First-principles data

(11-20) BrCsF₆ surface (space group R-3), terminated by F over F and F
functional: r2SCAN
surface energy: 0.09 J m⁻²

(110) IrZr surface (space group Pm-3m), terminated by IrZr over IrZr
functional: r2SCAN
surface energy: 1.36 J m⁻²

zinc blende InP, V_In–N_P pair
functional: r2SCAN
remark: N_P–v_In(0) can rearrange into a lower defect; the host may rearrange around N_P–v_In(0); N_P–v_In can rearrange into a lower defect
metastable (0/1−) CTL above the VBM: 0.26 eV

sapphire (Al₂O₃), Zn_Al–La_Al pair
functional: PBE0
remark: La_Al–Zn_Al(+3) may not be converged; the host may rearrange around La_Al–Zn_Al(+2); the host may rearrange around La_Al–Zn_Al(+3)
(3+/2+) CTL above the VBM: 0.42 eV

LaPtZn3 (space group Cmcm), (101) surface, ending in half a plane of LaPtZn over Zn
functional: r2SCAN
perpendicular relaxation of the outermost lanthanum atoms away from the slab's central plane: -0.42 Å
perpendicular relaxation of the outermost platinum atoms away from the slab's central plane: -0.41 Å
perpendicular relaxation of the outermost zinc atoms away from the slab's central plane: -0.11 Å

(100) CNTi₂ surface (space group P4/mmm), terminated by half a plane of TiC over TiN
functional: r2SCAN
perpendicular relaxation of the outermost titanium atoms away from the slab's central plane: -0.28 Å
perpendicular relaxation of the outermost carbon atoms away from the slab's central plane: -0.08 Å

SSeTi (space group R3m)
functional: r2SCAN+rVV10
ΔV_vac across the monolayer: 0.02 eV
monolayer thickness t (top to bottom atomic plane): 2.92 Å
monolayer strain on release from the crystal: 0.0 %
interlayer spacing in the crystal: 6.12 Å
closest atomic contact between neighboring layers: 3.77 Å

(100) Ba₁₂Ga₃O₄ surface (space group Im-3), terminated by Ba₄Ga₂ (out of Ba₄Ga₃) over 2 Ba
functional: r2SCAN+rVV10
work function: 2.34 eV

CaOSZn (space group P6₃mc), vanadium at the Zn position, in the growth that favours it most
functional: r2SCAN with HSE06 band edges
remark: further charges may be stable
formation energy at the VBM for charge state -3: 14.88 eV

Mn₃O₈Pb₂ (space group C2/m)
functional: r2SCAN+U+rVV10
Mn-projected spin moment magnitude from a calculation with spin-orbit coupling: 2.63 μ_B
net spin magnetic moment including spin–orbit interaction: 8.99 μB per formula unit

Dy4B4O11F2 (space group C2/c), (100) surface, ending in O over B2O, from the bulk band edges
functional: HSE06
remark: 4f levels left out
CBM depth below vacuum: 1.08 eV

(010) BGa₇N₈ surface (space group Cm), terminated by Ga₃BN₄ over N, from the bulk band edges
functional: HSE06
ionization energy: 6.42 eV

Co₂Mn₀.₇₅Zr₀.₂₅Sn (space group Fm-3m), disordered solid solution
functional: r2SCAN
E_mix: 24.5 meV atom⁻¹
solid-solution interaction parameter W: 0.523 eV per shared site
net spin magnetization: 1.07 Bohr magnetons per atom
theoretical density: 9.08 g/cm³
(V − V_Vegard)/V_Vegard: 0.4 %

AgBaBrSe (space group R-3m)
functional: r2SCAN+rVV10
exfoliation energy: 12.2 meV/Å²
exfoliation energy: 28 meV atom⁻¹
monolayer IP: 6.21 eV
electron affinity of the monolayer: 4.22 eV
monolayer thickness t (top to bottom atomic plane): 10.79 Å

B-O₅Ta₂, point defect Agᵢ
functional: HSE06
remark: further charges may be stable
0–0 transition energy for electron capture starting from charge state +2: 3.50 eV
Franck–Condon shift for electron capture at charge +2: 1.33 eV
vertical emission energy for radiative electron capture by the +2 state: 2.16 eV
photoluminescence linewidth at room temperature for recombination of a conduction-band electron with the defect in charge state +2: 0.72 eV

(10-11) Pd₅Sr surface (space group P6/mmm), terminated by Pd over Pd and Pd
functional: r2SCAN
work function: 4.51 eV